First-principles data

The reaction O-H* + Hf(MeCp)2Me2 → O-Hf(MeCp)2Me* + CH4 (Hf(MeCp)2Me2 = dimethylbis(methylcyclopentadienyl)hafnium) on β-Si3N4(0001) with 6.0 OH and 6.0 NH per nm² (1.50 nm² cell, gas at 10 Pa) was studied in transition-state theory on rev-vdW-DF2//r2SCAN+rVV10 (remark: this method missed its lab check on sticking probabilities; the slab has a lower form), where its log10 of the net rate per site in s⁻¹, ignoring competing reactions (150 °C) equals 0.8, its log10 of the net rate per site in s⁻¹, ignoring competing reactions (250 °C) equals 0.3, its log10 of the net rate per site in s⁻¹, ignoring competing reactions (350 °C) equals 0.0 and its log10 of the net rate per site in s⁻¹, ignoring competing reactions (450 °C) equals -0.2.
Within transition-state theory on r2SCAN+rVV10, the reaction HfCp2Cl2 → Hf(C5H5)2Cl* + Cl* (HfCp2Cl2 = dichlorobis(cyclopentadienyl)hafnium) at a full inhibitor layer of butanethiol (bound by BuSH → C4H9S* + ½ H2; 5.7 per nm²) on bare Ru(0001) (1.57 nm² cell, gas at 10 Pa) (remark: not checked against measurements; a surface atom is drawn up, over an unknown barrier; from a constrained structure, not a true saddle; the final products' energy is unknown; the inhibitors move aside, over an unknown barrier; with estimated vibrations) is found to have a log10 of the net rate per site in s⁻¹, ignoring competing reactions (150 °C) of -65.0, a log10 of the net rate per site in s⁻¹, ignoring competing reactions (250 °C) of -53.0 and a log10 of the net rate per site in s⁻¹, ignoring competing reactions (350 °C) of -44.8.
Within transition-state theory on optB88-vdW//r2SCAN+rVV10, the reaction O-H* + Ru(tmm)(CO)3 → O-Ru(CO)3(tmm·H)* (Ru(tmm)(CO)3 = tricarbonyl(trimethylenemethane)ruthenium) at a full inhibitor layer of (dimethylamino)trimethylsilane (bound by SiMe3(NMe2) + H* → SiC3H9* + C2H7N; 2.7 per nm²), less one molecule per cell, on amorphous Al<sub>2</sub>O<sub>3</sub> with 7.2 OH per 100 Å² of surface (1.11 nm² slab cell, gas phase at 10 Pa) (remark: not checked against measurements; one patch of a glass that a learned potential made; the product can fall back, so it assumes a further step that takes 1 s; the slab has a lower form; with estimated vibrations) is found to have a log10 of the net rate per site in s⁻¹, ignoring competing reactions (150 °C) of -6.5, a log10 of the net rate per site in s⁻¹, ignoring competing reactions (250 °C) of -7.9 and a log10 of the net rate per site in s⁻¹, ignoring competing reactions (350 °C) of -8.9.
Within transition-state theory on HSE06-D3(BJ)//r2SCAN+rVV10, the reaction O-H* + WCl5 → O-WCl4* + HCl at a full inhibitor layer of bis(dimethylamino)dimethylsilane (bound by SiMe2(NMe2)2 + H* → SiC4H12N* + C2H7N; 2.1 per nm²), less one molecule per cell, on amorphous SiO<sub>2</sub> with 4.1 OH per 100 Å² of surface (1.45 nm² slab cell, gas phase at 10 Pa) (remark: not checked against measurements; one patch of a glass that a learned potential made; the reference layer relaxed to a lower form; the slab has a lower form; with estimated vibrations) is found to have a log10 of the net rate per site in s⁻¹, ignoring competing reactions (250 °C) of -0.7, a log10 of the net rate per site in s⁻¹, ignoring competing reactions (400 °C) of -0.7 and a log10 of the net rate per site in s⁻¹, ignoring competing reactions (550 °C) of -0.7.
Within transition-state theory on r2SCAN+rVV10, the reaction BuCCH → C6H9* + H* (by C-H scission; BuCCH = 1-hexyne) on bare Cu(111) (0.88 nm² cell, gas at 10 Pa) (remark: this method missed its lab check on sticking probabilities; assumes that the H is carried off) is found to have a log10 of the net rate per site in s⁻¹, ignoring competing reactions (150 °C) of -3.4, a log10 of the net rate per site in s⁻¹, ignoring competing reactions (250 °C) of 0.0, a log10 of the net rate per site in s⁻¹, ignoring competing reactions (350 °C) of 2.3 and a log10 of the net rate per site in s⁻¹, ignoring competing reactions (450 °C) of 3.2.
Within transition-state theory on ωB97M-V//r2SCAN+rVV10, the reaction O-H* + Hf(NMe2)4 → O-Hf(NMe2)3* + HNMe2 (Hf(NMe2)4 = tetrakis(dimethylamido)hafnium) at a full inhibitor layer of butylamine (bound by BuNH2 + OH* → C4H10N* + H2O; 4.2 per nm²), less one molecule per cell, on amorphous HfO<sub>2</sub> with 6.7 OH per 100 Å² of surface (1.19 nm² slab cell, gas phase at 10 Pa) (remark: not checked against measurements; from a constrained structure, not a true saddle; one patch of a glass that a learned potential made; the separated products may be too high; the top may be a constrained point on the way into the layer; with estimated vibrations) is found to have a log10 of the net rate per site in s⁻¹, ignoring competing reactions (150 °C) of -4.2, a log10 of the net rate per site in s⁻¹, ignoring competing reactions (250 °C) of -4.9 and a log10 of the net rate per site in s⁻¹, ignoring competing reactions (350 °C) of -5.3.
The reaction Mo(C6H6)2 → C12H11Mo* + H* (by C-H scission) on W native oxide, modeled as a-WO<sub>3</sub> with 4.1 OH/nm² (1.46 nm² slab cell, gas phase at 10 Pa) was studied in transition-state theory on r2SCAN+rVV10 (remark: this method missed its lab check on sticking probabilities; a higher saddle may lie on the way; a lower path may exist; a structure isn't fully relaxed; an electron probably moves on adsorption; may be too low, as electrons probably enter the slab's coarsely sampled conduction band; one patch of a glass that a learned potential made; the adsorbed molecule is an ion; the path was followed in a higher electronic state; the product can fall back, so it assumes a further step that takes 1 s; with estimated vibrations), where its log10 of the net rate per site in s⁻¹, ignoring competing reactions (150 °C) equals -13.9, its log10 of the net rate per site in s⁻¹, ignoring competing reactions (250 °C) equals -11.5, its log10 of the net rate per site in s⁻¹, ignoring competing reactions (350 °C) equals -11.2 and its log10 of the net rate per site in s⁻¹, ignoring competing reactions (450 °C) equals -11.5.
Within transition-state theory on rev-vdW-DF2//r2SCAN+rVV10, the reaction Et2S2 → C2H5S* + C2H5S* (Et2S2 = diethyl disulfide) on bare Mo(110) (1.12 nm² cell, gas at 10 Pa) (remark: this method missed its lab check on sticking probabilities; an upper limit; no saddle was found) is found to have a log10 of the net rate per site in s⁻¹, ignoring competing reactions (150 °C) of 4.4, a log10 of the net rate per site in s⁻¹, ignoring competing reactions (250 °C) of 4.3, a log10 of the net rate per site in s⁻¹, ignoring competing reactions (350 °C) of 4.3 and a log10 of the net rate per site in s⁻¹, ignoring competing reactions (450 °C) of 4.2.
The reaction HfCp2Cl2 → Hf(C5H5)2Cl* + Cl* (HfCp2Cl2 = dichlorobis(cyclopentadienyl)hafnium) at a full inhibitor layer of butanethiol (bound by BuSH → C4H9* + S* + ½ H2; 2.7 per nm²), less one molecule per cell, on clean tungsten (110) surface (1.48 nm² slab cell, gas phase at 10 Pa) was studied in transition-state theory on rev-vdW-DF2//r2SCAN+rVV10 (remark: not checked against measurements; other bonds change too; the inhibitors move aside, over an unknown barrier; the product can fall back, so it assumes a further step that takes 1 s; with estimated vibrations), where its log10 of the net rate per site in s⁻¹, ignoring competing reactions (150 °C) equals -3.6, its log10 of the net rate per site in s⁻¹, ignoring competing reactions (250 °C) equals -5.8 and its log10 of the net rate per site in s⁻¹, ignoring competing reactions (350 °C) equals -7.2.
Within transition-state theory on optB88-vdW//r2SCAN+rVV10, the reaction O-[C6H11]* + Ru(EtCp)2 → O-Ru(EtCp)* + [C6H11]EtCp* (Ru(EtCp)2 = bis(ethylcyclopentadienyl)ruthenium) at a full inhibitor layer of 3-hexyne (bound by hexyne + H* → C6H11*; 3.0 per nm²) on hydroxylated monoclinic ZrO2(-111), with 4.5 bridging OH per nm² (1.33 nm² cell, gas at 10 Pa) (remark: not checked against measurements; from a constrained structure, not a true saddle; the final products' energy is unknown; with estimated vibrations) is found to have a log10 of the net rate per site in s⁻¹, ignoring competing reactions (150 °C) of -86.2, a log10 of the net rate per site in s⁻¹, ignoring competing reactions (250 °C) of -70.1 and a log10 of the net rate per site in s⁻¹, ignoring competing reactions (350 °C) of -59.1.
Within transition-state theory on rev-vdW-DF2//r2SCAN+rVV10, the reaction pyrrole → NC4H4* + H* (by N-H scission, with the H going to the surface's N) on TiN(100) (clean surface) (1.16 nm² slab cell, gas phase at 10 Pa) (remark: this method missed its lab check on sticking probabilities; the product can fall back, so it assumes a further step that takes 1 s) is found to have a log10 of the net rate per site in s⁻¹, ignoring competing reactions (150 °C) of -8.7, a log10 of the net rate per site in s⁻¹, ignoring competing reactions (250 °C) of -9.4, a log10 of the net rate per site in s⁻¹, ignoring competing reactions (350 °C) of -9.9 and a log10 of the net rate per site in s⁻¹, ignoring competing reactions (450 °C) of -10.2.
Within transition-state theory on rev-vdW-DF2//r2SCAN+rVV10, the reaction pyridine → C5H4N* + H* (by C-H scission) on wurtzite CoO(0001) with 5.7 bridging OH per nm² (a model of cobalt's native oxide) (1.40 nm² cell, gas at 10 Pa) (remark: this method missed its lab check on sticking probabilities; a by-product's leaving isn't counted; a lower path may exist; includes a rearrangement of the surface; other bonds change too; the product can fall back, so it assumes a further step that takes 1 s; this method nearly closes the oxide's gap) is found to have a log10 of the net rate per site in s⁻¹, ignoring competing reactions (150 °C) of -3.6, a log10 of the net rate per site in s⁻¹, ignoring competing reactions (250 °C) of -5.3, a log10 of the net rate per site in s⁻¹, ignoring competing reactions (350 °C) of -6.5 and a log10 of the net rate per site in s⁻¹, ignoring competing reactions (450 °C) of -7.4.